DFT results

When CaLaGe3 (space group Cmcm) is calculated with r2SCAN, the spectral width of the hyperbolic regime is 0.00 eV and the avg. Im ε_inter for λ from 800 to 2500 nm is 28.